Computed values

Zn(C2H5)2 on bare Nb(110), intact molecule, surface coverage 0.81 nm^-2 | rev-vdW-DF2 (remark: at best metastable, as a reacted form is lower in r2SCAN+rVV10) | shortest adsorbate–surface Zn–Nb distance: 2.73 angstrom